Computed values

At the rev-vdW-DF2 level, an ordered monolayer of the alkyne C12H5F17 (Si-H* + R-C≡CH → Si-CH=CHR*, R = 1H,1H,2H,2H-perfluorodecyl) on (2×1) phase of H on Si(100) with all dimers doubly occupied (one H per dimer atom) (2.26 molecules per nm², 2 per cell) (remark: not checked against measurements) shows an average reaction energy per adsorbate (uncoated surface and gas as reference, negative = favourable) of -2.71 eV and an energy change per unit area on reaction of the gas with the uncoated surface (negative if energy is released) of -6.1 eV/nm².
At the optB88-vdW on rev-vdW-DF2 geometries level, an ordered monolayer of the amine C4H11N (R-NH2 → RNH2*, R = butyl) on (100) face of bare copper (4.51 molecules per nm², 2 per cell) (remark: not checked against measurements; not every molecule is bonded to the surface) shows an average reaction energy per adsorbate (uncoated surface and gas as reference, negative = favourable) of -1.09 eV.
According to r²SCAN+rVV10 on rev-vdW-DF2 geometries, an ordered monolayer of the alcohol C4H10O (R-OH → RO* + H*, R = butyl, H* on a surface anion) on clean (101) facet of anatase-phase TiO2 (2.58 molecules per nm², 1 per cell) (remark: not checked against measurements; protons moved, so the layer isn't quite the equation's product) has an average reaction energy per adsorbate (uncoated surface and gas as reference, negative = favourable) of -1.37 eV.
At the r²SCAN+rVV10 on rev-vdW-DF2 geometries level, an ordered monolayer of the alcohol C12H26O (R-OH → RO* + H*, R = dodecyl, H* on a surface anion) on bare α-Al2O3(0001) (3.41 molecules per nm², 2 per cell) (remark: not checked against measurements) shows an average reaction energy per adsorbate (uncoated surface and gas as reference, negative = favourable) of -2.72 eV.
At the optB88-vdW on rev-vdW-DF2 geometries level, an ordered monolayer of the carboxylic acid C11H5F17O2 (R-COOH → RCOO* + H*, R = 1H,1H,2H,2H-perfluorodecyl, H* on a surface anion) on pristine (001) facet of monoclinic-phase WO3 (3.69 molecules per nm², 2 per cell) (remark: not checked against measurements; protons moved, so the layer isn't quite the equation's product) shows an average reaction energy per adsorbate (uncoated surface and gas as reference, negative = favourable) of -2.63 eV.
At the r²SCAN+rVV10 on rev-vdW-DF2 geometries level, an ordered monolayer of the thiol C4H10S (R-SH → RS* + ½ H2, R = butyl) on (110) face of bare tantalum (4.35 molecules per nm², 1 per cell) (remark: not checked against measurements) shows an average reaction energy per adsorbate (uncoated surface and gas as reference, negative = favourable) of -3.32 eV and a work function of the bare surface of 5.01 eV.
According to BEEF-vdW on rev-vdW-DF2 geometries, an ordered monolayer of the sulfonic acid C12H26O3S (R-SO3H → RSO3* + ½ H2, R = dodecyl) on bare (100)-oriented TiN surface (4.48 molecules per nm², 2 per cell) (remark: not checked against measurements) has an average reaction energy per adsorbate (uncoated surface and gas as reference, negative = favourable) of -3.02 eV and a work function of the bare surface of 3.14 eV.
At the optB88-vdW on rev-vdW-DF2 geometries level, an ordered monolayer of the carboxylic acid C3H6O2 (R-COOH → RCOO* + ½ H2, R = ethyl) on bare Ru(0001) (5.29 molecules per nm², 1 per cell) (remark: not checked against measurements) shows an average reaction energy per adsorbate (uncoated surface and gas as reference, negative = favourable) of -1.64 eV.
According to optB88-vdW on rev-vdW-DF2 geometries, an ordered monolayer of the silanetriol C8H20O3Si (O-H* + R-Si(OH)3 → O-Si(OH)2R* + H2O, R = octyl) on α-cristobalite SiO2(101) with 4.9 single silanols per nm² (2.45 molecules per nm², 1 per cell) (remark: not checked against measurements; the silanes aren't cross-linked) has an average reaction energy per adsorbate (uncoated surface and gas as reference, negative = favourable) of -1.71 eV.
At the optB88-vdW on rev-vdW-DF2 geometries level, an ordered monolayer of the thiol C7H8S (R-SH → RS* + ½ H2, R = benzyl) on (110) face of bare tungsten (3.54 molecules per nm², 1 per cell) (remark: not checked against measurements) shows an average reaction energy per adsorbate (uncoated surface and gas as reference, negative = favourable) of -2.95 eV.
According to rev-vdW-DF2, an ordered monolayer of the carboxylic acid C9H18O2 (R-COOH → RCOO* + H*, R = octyl, H* on a surface anion) on bare (111)-oriented Cu2O surface (4.84 molecules per nm², 3 per cell) (remark: not checked against measurements; a non-stoichiometric surface may be more stable; not every molecule is bonded to the surface; protons moved, so the layer isn't quite the equation's product; includes a rearrangement of the surface) has an average reaction energy per adsorbate (uncoated surface and gas as reference, negative = favourable) of -1.87 eV and an energy change per unit area on reaction of the gas with the uncoated surface (negative if energy is released) of -9.1 eV/nm².
At the optB88-vdW on rev-vdW-DF2 geometries level, an ordered monolayer of the phosphonic acid C2H7O3P (R-PO(OH)2 → RPO3H* + H*, R = ethyl, H* on a surface anion) on pristine (001) facet of monoclinic-phase HfO2 (3.79 molecules per nm², 1 per cell) (remark: not checked against measurements) shows an average reaction energy per adsorbate (uncoated surface and gas as reference, negative = favourable) of -3.70 eV.
According to rev-vdW-DF2, an ordered monolayer of the thiol C8H18S (R-SH → RS* + ½ H2, R = octyl) on (110) face of bare molybdenum (4.09 molecules per nm², 2 per cell) (remark: not checked against measurements) has an average reaction energy per adsorbate (uncoated surface and gas as reference, negative = favourable) of -3.08 eV, an energy change per unit area on reaction of the gas with the uncoated surface (negative if energy is released) of -12.6 eV/nm² and a work function of the bare surface of 4.84 eV.
At the r²SCAN+rVV10 on rev-vdW-DF2 geometries level, an ordered monolayer of the phosphonic acid C12H27O3P (R-PO(OH)2 → RPO3H* + ½ H2, R = dodecyl) on (111) face of bare silver (3.97 molecules per nm², 2 per cell) (remark: not checked against measurements) shows an average reaction energy per adsorbate (uncoated surface and gas as reference, negative = favourable) of -2.31 eV and a work function of the bare surface of 4.56 eV.